Simulation summary

- LaZn$_{3}$Si (I4mm), neutral La on the Zn site (4-fold site), pure-element reservoirs, 25-atom supercell: optPBE-vdW (remark: doubtful: it includes the strain energy of another functional's geometry) E$_{f}$ 2.3 eV
- HfCrCo (Amm2), neutral vacant Cr site (next to 2 Co, 4 Cr and 6 Hf), pure-element reservoirs, 36-atom supercell: HSE (remark: doubtful: it includes the strain energy of another functional's geometry) E$_{f}$ 1.7 eV
- LiTaCoAl (F$\bar{4}$3m), neutral Li on the Ta site, pure-element reservoirs, 32-atom supercell: MACE-MPA-0 (machine-learned potential) E$_{f}$ 0.7 eV
- Zn$_{8}$SeTe$_{7}$ (Cm), neutral vacant Zn site (site 2 of 6), pure-element reservoirs, 32-atom supercell: GGA-PBEsol (remark: doubtful) E$_{f}$ 2.1 eV
- Sr$_{5}$SSe$_{4}$ (I4/mmm), neutral vacant Sr site (next to 4 S and 2 Se), pure-element reservoirs, 30-atom supercell: r²SCAN E$_{f}$ 7.7 eV
- LaRh$_{2}$P$_{2}$ (P3$_{2}$21), neutral native La interstitial, pure-element reservoirs, 30-atom supercell: BEEF-vdW (remark: doubtful: it includes the strain energy of another functional's geometry) E$_{f}$ 3.3 eV
- lutetium oxyselenide (P6$_{3}$/mmc), neutral vacant Se site, pure-element reservoirs, 30-atom supercell: GGA-PBEsol E$_{f}$ 4.3 eV
- Zr$_{5}$Pb$_{3}$Se (P6$_{3}$/mcm), neutral native Pb interstitial, pure-element reservoirs, 36-atom supercell: SOGGA (remark: doubtful: it includes the strain energy of another functional's geometry) E$_{f}$ 5.0 eV